First-principles data

According to PET-MAD-S 1.6+D3(BJ) (machine-learned potential), a freestanding sheet of Se4 Sn1 Zr1 (Cmc21, #36) (1 layer) has a ΔHf of -0.89 eV/atom.
According to r2SCAN meta-GGA, Cd4 Se1 Te4 Zn1(100) surface (I-4m2, #119) (6.7 Å film) has a computed band gap of 1.66 eV.
At the HSE06 hybrid DFT level, the (11-20) surface of Cs2PbF6 (P-3m1) (6.4 Å film) shows a computed band gap of 6.00 eV.
At the r2SCAN meta-GGA level, C2 Ge1 Si8 Sn5 (I-42m, #121) shows a mean density of states in a window of roughly ±0.4 eV centred on EF of 0.208 states/eV per atom.
According to MGGAC, the (100) surface of CaPtGeSi2 (I4mm) (12.8 Å film) has a work function of 4.20 eV.
According to r2SCAN meta-GGA, Al2 Co3 Ir2 Ni1 (Pmmm, #47) has a net spin moment of 0.81 μB per atom.
According to HSE06 hybrid DFT, Be1 Cd1 P4 Si2 (I-4, #82) has an average volume per atom of 18.8 A^3/atom.
At the r2SCAN meta-GGA level, a neutral S-on-Sn antisite (next to 5 As and 1 S) in Sn4As3S (Cmmm) (32-atom cell) shows a mean density of states in a window of roughly ±0.4 eV centred on EF of 0.370 states/eV per atom.